Task: estimate the r2SCAN result for neutral antisite Al on the In sublattice (Al_In) (site 2 of 2) in InAl2N3 (R3) (24-atom supercell, elemental reference states).
Answer: formation energy -3.40 eV

Q: What does HSE06 give for BaSe2S (P-42_1m)?
A: The formation energy is -1.14 eV per atom.

Task: estimate the rev-vdW-DF2 result for ordered Al0.625In0.125Ga0.25Te0.25Se0.75 (Pm).
Answer: volume 26.9 Å³ per atom

Task: estimate the HSE06 result for the Ca2FeN2 (0 0 1) surface (C2/m) (11.2-Å-thick slab) (remark: not the ground state; doubtful: it includes the strain energy of another functional's geometry).
Answer: surface energy 1.30 J/m²

Task: estimate the PBEsol+DMFT result for a neutral Hf monovacancy (V_Hf) (next to 4 Fe and 4 Mn) in Hf4MnFe3 (P4/mmm) (32 atoms/cell).
Answer: largest lasting moment of a d shell in the paramagnet 1.507 μB and largest instantaneous moment of a d shell 2.355 μB

Q: What does HSE06 give for the columbium (1 1 1) surface (Fd-3m) (6.6-Å-thick slab)?
A: The density of states within about 0.2 eV of the Fermi level is 0.610 states/eV per atom.

Q: What does HSE12 give for La2Ir2Pt2P3 (I-4m2)?
A: The density of states within about 0.4 eV of the Fermi level is 0.220 states/eV per atom.

Q: What does r2SCAN give for Br substituting for O (next to 2 Cu) in Ba2CuO3 (Immm) (1 in 15)?
A: The density of states within about 0.4 eV of the Fermi level is 0.101 states/eV per atom.

Q: What does optB88-vdW give for a neutral Se self-interstitial (Se_i) in MgZn5Se2Te4 (P3m1) (36-atom supercell, elemental reference states) (remark: doubtful: it includes the strain energy of another functional's geometry)?
A: The formation energy is 1.35 eV.

Q: What does PBEsol+DMFT give for Cl at the N position (Cl_N) in Mn7PdN2 (P4/mmm) (1 out of 8)?
A: The largest lasting moment of a d shell in the paramagnet is 3.933 μB and the largest instantaneous moment of a d shell is 4.005 μB.

Q: What does r²SCAN+D4 give for the Mg7In2 (11-20) surface (P-31m) (11.0-Å-thick slab) (remark: doubtful)?
A: The density of states within about 0.2 eV of the Fermi level is 0.415 states/eV per atom.

Task: estimate the r2SCAN result for Ta2MoPd (P4/mmm).
Answer: density of states within about 0.4 eV of the Fermi level 0.767 states/eV per atom

Task: estimate the r²SCAN+rVV10 result for the K5AuCl4 (0 1 0) surface (C2/m) (4.4-Å-thick slab).
Answer: surface energy 0.31 J/m²

Task: estimate the r2SCAN result for a neutral Ba monovacancy (V_Ba) (site 1 of 2) in Ba3HfFe2O9 (P-3m1) (30 atoms/cell).
Answer: mean outward shift of the defect site's first shell of neighbours 0.014 Å and largest shift of a host atom 0.132 Å

Task: estimate the HISS result for ordered Hf0.6Ti0.4N (I4/mmm).
Answer: theoretical band gap 0.00 eV

Q: What does r2SCAN give for the (0001) surface of La8Ir3 (R-3) (8.1 Å film)?
A: The mean distance to the nearest neighbour is 2.954 Å, the distance between the film's outermost nuclei is 6.934 Å and the shortest distance between two atoms is 2.838 Å.